CaNiGe₃ [I4mm] by r2SCAN meta-GGA -> density 5.83 g/cm3, formation energy with respect to competing phases 15 meV atom⁻¹, cohesive energy Ec 4.12 eV per atom, DOS(EF) 0.31 per eV per atom
NiFeF6 [R-3] by r2SCAN meta-GGA -> density 4.08 g/cm3, formation energy with respect to competing phases 24 meV atom⁻¹, cohesive energy Ec 4.09 eV per atom
K₂S₂O₆ [P321] by r2SCAN meta-GGA -> density 2.28 g/cm3, formation energy with respect to competing phases 27 meV atom⁻¹, cohesive energy Ec 4.24 eV per atom [measured: density 2.27 g/cm³ (hexagonal)]
Ca2PbSnO6 [R3], no spin by r2SCAN meta-GGA -> bulk modulus B 127 GPa
Pa₂Rh₆B [P4/mmm] by r2SCAN meta-GGA -> average volume per atom 15 Å^3/atom
CsLi₂W₃O₉ [P6/mmm] by r2SCAN meta-GGA -> heat of formation -2.3 eV per atom
GdMnC2 [Amm2], double counting: fixed, kelvin: 600 by PBEsol+DMFT at 600 K with a fixed double counting, paramagnetic -> energy gap from paramagnetic DMFT 0.0 eV, long-lived local magnetic moment (DMFT) 1.9 μ_B, instantaneous local moment (DFT+DMFT) 2.58 μ_B
Ba₄NI₄Cl [I222] by r2SCAN+rVV10 -> computed bandgap 2.0 eV
LiVO3 [C2/m] by r2SCAN+rVV10 -> G-modulus 18.6 GPa, Young's modulus of elasticity 48.9 GPa
Sr₃W₂O₈F₂ [P1̄] by r2SCAN meta-GGA -> heat of formation -3.1 eV per atom
CsBaBi [Pnma] by r2SCAN+rVV10 -> heat of formation -0.9 eV per atom
AlV₂S₄ [I4₁md] by r2SCAN meta-GGA -> average volume per atom 18 Å^3/atom